DFT results

Pt3Zr3GeSi2 (space group Imm2) | DFT-PBEsol | orientationally averaged effective hole mass (harmonic average) 0.457 m₀ | VRH shear modulus G 66.85 GPa | Hill-averaged Young's modulus 176.7 GPa | ω_max(Γ) of the simulation cell 316.1 1/cm | Poisson's ratio (Voigt–Reuss–Hill average) 0.321 | longitudinal sound velocity v_l (polycrystalline) 5.123 km/s
In2Ga3AsSb4 (space group Imm2) | DFT-HSE06 (remark: doubtful: the gap is so narrow that the bands may be inverted) | orientationally averaged effective hole mass (harmonic average) 0.052 m₀
BeCdSn2P4 (beryllium cadmium tin phosphide) (space group I-4) | PBEsol+D3 | orientationally averaged effective hole mass (harmonic average) 0.172 m₀
BaAs (barium arsenide) (space group P-6m2) | MVS (remark: doubtful) | orientationally averaged effective hole mass (harmonic average) 0.960 m₀
Pb2ZnSn3S6 (lead zinc tin sulfide) (space group C2/m) | DFT-PBEsol (remark: doubtful: the gap is so narrow that the bands may be inverted) | orientationally averaged effective hole mass (harmonic average) 0.337 m₀
ScZrTaO6 (scandium zirconium tantalum oxide) (space group P4_2nm) | DFT-r2SCAN | orientationally averaged effective hole mass (harmonic average) 2.033 m₀
Ag2ZnI4 (space group I-4) | r2SCAN+SOC | orientationally averaged effective hole mass (harmonic average) 0.511 m₀
Zn5CdSSe5 (space group Cm) | DFT-PBEsol | orientationally averaged effective hole mass (harmonic average) 0.284 m₀ | VRH shear modulus G 25.64 GPa | Hill-averaged Young's modulus 67.84 GPa | Poisson's ratio (Voigt–Reuss–Hill average) 0.323 | longitudinal sound velocity v_l (polycrystalline) 4.307 km/s